Calculated properties

crystal & space group & system & method & remark & result \\
\hline
the gas-phase dissociation BMe2(OPh) → BMe2 + OPh & - & - & B2GP-PLYP-D3(BJ)//ωB97X-D3(BJ) & not checked against measurements; spin-contaminated & bond dissociation energy at 0 K 5.20 eV \\
a-Al2O3/a-In3GaZn2O8 stack & - & O atom (bonded to 1 Zn at 1.98 Å and 3 In at 2.14 to 2.36 Å; 4.6 Å from the defect's centre; 2.5 Å into the amorphous In3GaZn2O8 from the interface) at an O vacancy (charge +2; 5.2 Å into the amorphous In3GaZn2O8 from the interface) in a stack & hybrid DFT (HSE06) & one small model of the interface; includes a wider rearrangement of the stack & oxygen partial atomic charge (IAO scheme, ground state) -0.96 e \\
an extra C atom in amorphous Ru80P20 & - & in one cell, at the highest saddle of the easiest endless path, with nearby atoms Ru 1.87, Ru 1.91, Ru 2.09, Ru 2.16, Ru 2.26, Ru 2.36 Å away, without zero-point energy & PBEsol on rescaled r2SCAN geometries & not checked against measurements; for H in metallic glasses such barriers are mostly above the measured ones; a learned potential made the glass & Q_perm per atom, from diamond 1.80 eV; diffusion barrier 1.53 eV \\
the reaction CoCp(CO)2* → CoCp(CO)* + CO* on Co/Si-terminated CoSi(100) precovered with 2.6 N(CH3)2 per nm² & - & 1.56 nm² cell & rev-vdW-DF2 & this method missed its lab check on clean surfaces' barriers; no saddle, as the path falls straight to the products & apparent activation energy along the proposed path, relative to the reactant in the gas phase -1.59 eV \\
aqueous Ge-Ge bond cleavage of GeH-Ge by OH⁻, ten-atom germanium cage capped with H, corner site, as on the (111) face (cluster model) & - & explicit solvation by 3 extra waters, 1 molar etchant, direct channel, not via an adduct & ωB97M-V/SMD//B3LYP-D4 & this method missed its lab check; no saddle was found, so a constrained structure stands in for it & ΔG‡ of the first step (concerted Ge–O formation and Ge–Ge cleavage) measured from the separated reactants at 25 °C 85.2 kJ mol⁻¹ \\
VN(100), bare before modification, with each of 3.0 N per nm² replaced by 3 Cl & - & removal of one surface atom as VCl4(g), surface area of 0.67 nm² per cell & RPBE//r2SCAN+rVV10 & not checked against measurements; a rebuilt layer, which a real surface needn't reach; an upper bound; its electronic state is in doubt & E_removal (easiest site found, any ligands from the surface) 0.16 eV \\
the aqueous cleavage of the Si-O bond of SiF3-OSiH3 (a cluster model of SiO2) by H3PO4 & - & 4 further explicit waters, etchant at 1 mol/L, associative path & LC-ωPBE-D3(BJ)/SMD//B3LYP-D4 & this method missed its lab check; the change with temperature is unreliable & log10(k_Eyring/s⁻¹) per bond at 80 °C with 1 mol/L etchant 5.4; log10(k_Eyring/s⁻¹) per bond at 160 °C with 1 mol/L etchant 4.7 \\
HfZrO4 & Pc & F on O's site next to La on Zr's site, polar orthorhombic phase, Hf and Zr in alternate (001) planes, charge 0, on the O site with 2 Zr at 2.04 to 2.16 Å and 1 Hf at 2.13 Å & DFT (r2SCAN) & such values missed their lab check, which had only other elements; the frozen core may make Hf's shifts 10 to 20% too large & ΔE_B(Hf 4f) w.r.t. perfect bulk (initial-state approx., 1 atom, 2.9 Å from defect center) 0.12 eV \\
bare GaN(10-10) & - & ordered monolayer of the sulfonic acid C8H18O3S (R-SO3H → RSO3* + H*, R = octyl, H* on a surface anion) & BEEF-vdW on rev-vdW-DF2 geometries & this kind of calculation missed its lab check & grafting density giving the lowest per-molecule energy (of 2.43, 3.04 and 4.06) 3.04 molecules/nm² \\
In-Ga-Zn oxide (amorphous, 1:4:1 metal atomic ratio) & - & In atom (bonded to 5 O; 3.99 Å from the defect) at an O vacancy holding two H (charge +2; as one H on metal and a hydroxyl; the missing O was bonded to 2 Ga and 1 Zn; nearest metals Ga at 1.8 Å, Ga at 1.9 Å, Zn at 2.6 Å, Ga at 2.9 Å and Ga at 3.7 Å) & HSE06 on r2SCAN geometries & such values missed their lab check, which had only other elements; a learned potential made the glass & quadrupole coupling constant C_Q of ¹¹⁵In -145 MHz \\
In0.5Ga0.5As(110) surface without adsorbates & - & recoil ejection of In from the surface, single trajectory, In bonded to 3 As atoms of the slab and 0.71 Å lower than the highest atom, given 6.059 eV of kinetic energy along the outward normal, 1.46 nm² supercell, T = 0 K & r2SCAN molecular dynamics & - & potential energy gained by the system at time 147.81 fs 3.83 eV; potential energy gained by the system at time 179.23 fs 4.27 eV; potential energy gained by the system at time 208.63 fs 4.49 eV; potential energy gained by the system at time 244.63 fs 4.50 eV \\
β-Ga2O3 & C2/m & Co on Ga's site, on the Ga site with 6 O neighbours at a mean 2.00 Å, net spin 0 μB at charge 0 and 1 μB at charge -1, in a metastable form at charge -1 & hybrid DFT (HSE06) & the spin is unsure; a lower electronic state was found; a real capture probably passes through an excited state; such barriers missed their lab check, and real ones can be far lower & ΔE_b for electron capture, q = 0 (classical, from potential energy curves along the configuration coordinate) 0.04 eV; nonradiative electron capture barrier in the Marcus approximation, charge state 0 before capture 0.04 eV \\
low-density amorphous InGaZnO4 (5.24 g/cm³) with one O atom replaced by F & - & O site, pre-defect bonds 1.99/2.00 Å to Zn and 2.05/2.16 Å to In, E_F = E_C, vs. ½F2 and ½O2 & hybrid DFT (HSE06) & a learned potential made the glass; not checked against measurements; one site in one model; includes a lasting rearrangement of the glass & defect formation energy, q = +1 -1.14 eV \\
reaction Ru(Me-amd)2(CO)2* → Ru(Me-amd)(CO)2* + Me-amd* on Ru(10-15) precovered with 17.7 Si per nm² & - & 1.69 nm² cell, Me-amd: N,N'-dimethylacetamidinate & RPBE//rev-vdW-DF2 & this method puts whole depositions too far uphill; the surface itself rearranges; the layer rearranges into a lower form than its reference; the layer is metastable & reaction energy relative to isolated adsorbed species, without coadsorbate interactions -2.89 eV \\
an O vacancy near the interface of GeO2 on Ge(111) & - & 2.3 Å into the amorphous GeO2 from interface 1, at a site bonded to 2 Ge & hybrid DFT (HSE06) & one site in one model; one charge is only metastable; this method missed its lab check & +2/0 CTL referenced to the VBM of amorphous GeO2 2.68 eV; E_C − E_t (+2/0, a-GeO2) 2.51 eV; ε(+1/0) − E_VBM, Ge -0.91 eV; trap depth below the Ge conduction band, +1/0 transition 1.57 eV; +1/0 CTL referenced to the VBM of amorphous GeO2 2.46 eV; E_C − E_t (+1/0, a-GeO2) 2.73 eV \\
Ru2Al3 & I4/mmm & C migration by the interstitial mechanism & PBEsol on rescaled r2SCAN geometries & not checked against measurements & migration energy E_m along [001] excluding zero-point energy 1.90 eV; ZPE-corrected migration barrier in the [001] direction (ZPE from r2SCAN) 1.88 eV \\
amorphous GaF3 & - & ligand transfer F* + SiCl4 → Cl* + SiFCl3, which hands Cl to a top Ga atom (originally bonded to 5 F), 1.39 nm² cell & RPBE//r2SCAN+rVV10 & r2SCAN+rVV10 missed its lab check on barriers; one site of one small amorphous model & barrier height measured from the adsorbed state 0.44 eV; E_TS relative to the separated reactants 0.73 eV; activation energy of the reverse reaction, measured from the adsorbed products 1.33 eV; overall barrier including desorption (largest rise from any state to a later one) 0.73 eV \\
Cl-adsorbed β-Si3N4(0001) (rearranged, initially bare, 4.0 atoms/nm²) & - & surface area of 1.50 nm² per cell & r2SCAN+rVV10 & a rebuilt layer, which a real surface needn't reach & E_vac(modified) − E_vac(unmodified), each relative to the potential deep in the slab 0.16 eV \\
amorphous indium zinc oxide with an atomic In:Zn ratio of 1:5 & - & O atom (bonded to 4 Zn at 1.95 to 2.01 Å), defect-free, melt-quenched sample 6 & r2SCAN with semicore states & such values missed their lab check; a learned potential made the glass & C_Q (e²qQ/h) of ¹⁷O 1.37 MHz \\
[Sc(C6H4O2)(H2O)4]⁺ dissolved in water & - & octahedral, singlet, ligand bound by 2 phenolic O; ligand, in any protonation state: catecholate & ωB97M-V/SMD//B3LYP-D4 with no outer waters & - & lowest Wiberg bond order from Sc to the ligand's phenolic O 0.61; highest Wiberg bond order from Sc to the ligand's phenolic O 0.64; smallest WBI between Sc and a coordinated water molecule 0.31; greatest Sc–O_w Wiberg index among the water ligands 0.34 \\
CdI2-type hafnium disulphide & - & Ru_i center & G0W0 from r2SCAN + r2SCAN+rVV10 relaxation energies & a lower state may be missing; less sure for a partly filled d or f shell; a charge may not be stable; a doubtful quasiparticle; not converged with the cell's size; not checked against measurements & trap level E_t − E_v (1−/2−) 2.00 eV \\
one extra Sr atom in phosphosilicate glass whose P:Si atomic ratio is 1:8 & - & charge state q = 0, lowest-energy site per supercell, averaged over supercells & DFT (r2SCAN) & not checked against measurements; the glass is a bond-switching model & E_sol vs. bulk Sr -2.42 eV; solution energy relative to a free Sr atom -4.25 eV \\
unpassivated surface of amorphous Al2O3 & - & etch step COF2(g) → COF (on 1 Al and 1 O) + F (on 1 Al), with the surface's O-Al parted (COF2 breaking its C-F bond), simulation cell of 1.11 nm² & rev-vdW-DF2//r2SCAN+rVV10 & not checked against measurements; one patch of a glass that a learned potential made & ΔE_rxn from isolated reactants to product -1.57 eV \\
OH/H-terminated AlN(10-10) (one OH on each surface Al, one H on each surface N) & - & band of the symmetric Hf-N stretch of N bonded to two C and Hf (mixed with the rock of CH3 bonded to N; symmetric N-C stretch of CH3 bonded to N; one mode per cell) at the reacting site after the step O-H* + Hf(NMe2)4 → O-Hf(NMe2)3* + HNMe2, in-plane cell area of 0.9 nm² & DFT (PBEsol) & the product may have lower forms & harmonic vibrational frequency 510 cm⁻¹ \\
cubic MgO (100) slab model (rock salt, Fm-3m, 7 cation layers, no substrate) & - & 3×3, bare, 1 Zn for Mg per cell (79 Å²), dopants in the cation layer just beneath the outermost one & r2SCAN+rVV10 & not checked against measurements & mean Δ bond vector, doped vs undoped, in cation layer 1 from the dopant-side face 0.01 Å; mean Δ bond vector, doped vs undoped, in cation layer 2 from the dopant-side face 0.01 Å; mean Δ bond vector, doped vs undoped, in cation layer 3 from the dopant-side face 0.01 Å; mean Δ bond vector, doped vs undoped, in cation layer 4 from the dopant-side face 0.00 Å; mean Δ bond vector, doped vs undoped, in cation layer 5 from the dopant-side face 0.00 Å; mean Δ bond vector, doped vs undoped, in cation layer 6 from the dopant-side face 0.00 Å \\
gaseous SrS & - & name: strontium monosulfide & G0W0@ωB97X-D3(BJ)//ωB97X-D3(BJ) & - & E_B of occupied level 1 (numbered from the HOMO, degenerate levels grouped) 6.2 eV \\
baddeleyite-type hafnia & - & Fe_i center, M_tot = 3 μ_B at q = +1, M_tot = 2 μ_B at q = 0 & HSE06 + one-dimensional multiphonon theory & a lower electronic state was found; the carrier changes its orbital on the way; a real capture probably passes through an excited state; one vibration describes it poorly; from an extrapolated curve; near or past the s-wave limit, so it only shows fast capture; such values missed their lab check badly, and real capture can be far faster & direct non-radiative multiphonon capture cross-section for electrons at 300 K, defect initially in charge state +1 5.3e-14 cm²; direct non-radiative multiphonon capture cross-section for electrons at 150 K, defect initially in charge state +1 7.7e-14 cm²; direct non-radiative multiphonon capture cross-section for electrons at 450 K, defect initially in charge state +1 4e-14 cm²; direct multiphonon electron capture coefficient at 300 K for the defect in charge state +1 4.9e-07 cm³/s; local Arrhenius activation energy of the electron-capture cross-section σ_n at about 300 K, trap charge +1 before capture -0.02 eV \\
SiO2 on Si0.5Ge0.5(001) coherently strained to Si & - & Si dangling bond (backed by two Si and one Ge, a model of the Pb1 centre) near the interface, 1.0 Å into the Si0.5Ge0.5 from interface 1, total charge 0, reaction: Si-H → bare Si + H on a nearby anion & HSE06 + transition-state theory with a kT/h prefactor & one path at one site in one model; this method missed its lab check & log10 of the ZPE-corrected forward rate constant in s⁻¹ at 125 °C -20.8; log10 of the ZPE-corrected forward rate constant in s⁻¹ at 400 °C -6.8 \\
tantalum trialuminide (TaAl3) & #139 & D0₂₂ structure, uniaxial strain normal to (110), lateral dimensions fixed & DFT (r2SCAN) & - & minimum phonon frequency over q-points commensurate with a small supercell at a tensile strain of 18% (excluding acoustic modes at Γ, imaginary given as negative) 1.65 THz \\
nitrided SiO2 on Si0.75Ge0.25(110) biaxially strained to Si & - & Si dangling bond (backed by two Si and one Ge) (charge 0; spin moment 1 μB; 0.7 Å into the Si0.75Ge0.25 from the interface; nearest its centre are Si at 0.0 Å, Si at 2.3 Å and Si at 2.3 Å) in a stack & PBEsol on HSE06 geometries & atoms' shifts narrowly missed their lab check; one small model of the interface & Si 2p ΔBE due to the defect (initial state, single atom, r = 0.0 Å from the defect centre) 0.13 eV; defect-induced ΔE_B(Si 2p) (initial state, averaged over 2 atoms 2.3 Å from the defect center) 0.01 eV; Ge 2p ΔBE due to the defect (initial state, single atom, r = 2.4 Å from the defect centre) -0.01 eV; O 1s ΔBE due to the defect (initial state, single atom, r = 3.1 Å from the defect centre) -0.02 eV; O 1s ΔBE due to the defect (initial state, single atom, r = 3.4 Å from the defect centre) 0.00 eV; defect-induced ΔE_B(Si 2p) (initial state, averaged over 3 atoms 3.8 Å from the defect center) 0.01 eV \\
YAG (yttrium aluminum garnet) & #230 & Nb_Al center, Wyckoff 16a site with 6 O neighbours, mean distance 1.92 Å, chemical potentials set to the elemental phases & hybrid DFT (HSE06) & a hybrid suits this metal reservoir poorly; not checked against measurements & formation energy with the Fermi level at midgap 1.11 eV; favored charge state for the Fermi level at the gap center 2 e; formation energy at the VBM for charge state +2 -5.17 eV; formation energy at the VBM for charge state +1 -1.42 eV; formation energy at the VBM for charge state 0 3.37 eV; formation energy at the VBM for charge state -1 9.12 eV \\
In-Ga-Zn oxide (amorphous, 1:2:1 metal atomic ratio) & - & Zn atom (bonded to 4 O; 3.96 Å from the defect) at an O vacancy (charge +2; the missing O was bonded to 1 In, 1 Ga and 1 Zn; nearest metals Zn at 2.5 Å, In at 2.8 Å, Ga at 2.9 Å, Ga at 3.2 Å and Zn at 3.3 Å) & LAK on r2SCAN geometries & such values missed their lab check; a learned potential made the glass & ⁶⁷Zn quadrupolar coupling constant C_Q 27.9 MHz \\